{"compound": "CuSbF7", "space_group": "Imma", "method": "r2SCAN", "me* [m_e]": 8.40}
{"compound": "hexagonal LaFeNi4", "space_group": "P-6m2, hexagonal", "method": "r2SCAN", "volume dependence of the magnetic moment, ∂ln m/∂ln V": 0.74, "bulk modulus [GPa]": 135}
{"compound": "orthorhombic HfIr", "space_group": "Cmcm, orthorhombic", "method": "r2SCAN", "intraband plasma frequency [eV]": 4.02, "Fermi-surface rms average of vF [×10⁵ m/s]": 6.07, "electrical resistivity times electron MFP [×10⁻¹⁶ Ω m²]": 19.2, "minimum unscreened plasma frequency [eV]": 1.94, "highest plasma frequency ωp in any direction [eV]": 5.74, "product of bulk resistivity and mean free path (ρ0λ) along the optimal axis [×10⁻¹⁶ Ω m²]": 9.77}
{"compound": "orthorhombic Sr2YBiCu2O7", "space_group": "Ima2, orthorhombic", "method": "r²SCAN+U", "magnitude of e²qQ/h at the Cu site [MHz]": 56.4, "highest pure quadrupole resonance frequency of copper [MHz]": 28.2}
{"compound": "tetragonal Rh4Ir5", "space_group": "I4/mmm, tetragonal", "system": "Ir-193 Mossbauer data", "method": "r2SCAN", "⟨δ⟩ relative to Ir metal [mm/s]": 0.40}
{"compound": "Zr3Pd4P3", "space_group": "Pnma", "method": "r2SCAN", "CIELAB lightness L*": 77, "colour parameter a*": 0.00, "yellowness (b*)": 1, "CIELAB chroma C*": 1}
{"compound": "orthorhombic TlCuZrSe3", "space_group": "Cmcm, orthorhombic", "method": "r2SCAN", "shear modulus G [GPa]": 22.8, "Young's modulus (Y) [GPa]": 57.6, "transverse contraction ratio": 0.26, "ρ [g/cc]": 6.84, "bulk modulus [GPa]": 37.8, "AU": 2.0}
{"compound": "CuAgZnGa", "space_group": "F-43m", "method": "r2SCAN", "formation energy per atom [eV atom⁻¹]": 0.03}
{"compound": "rhombohedral YPd4Ga2Al", "space_group": "R-3m, rhombohedral", "method": "r2SCAN", "imaginary part of the interband dielectric function at 3 eV": 5.9, "imaginary part of the interband dielectric function at 5 eV": 6.6}
{"compound": "monoclinic RbK(NH2)2", "space_group": "Pm, monoclinic", "method": "r²SCAN+rVV10", "convex hull distance ΔE_hull [meV atom⁻¹]": 6, "cohesive energy per atom [eV atom⁻¹]": 3.02, "ρ [g/cc]": 2.37}
{"compound": "monoclinic Ca2Mg3Pt2Sn", "space_group": "Cm, monoclinic", "method": "r2SCAN", "DOS at EF [per eV per atom]": 0.41}
{"compound": "LaRhGa4Ge2", "space_group": "P4/mmm", "method": "r2SCAN", "Ge-4p N(EF) per eV per Ge atom": 0.18}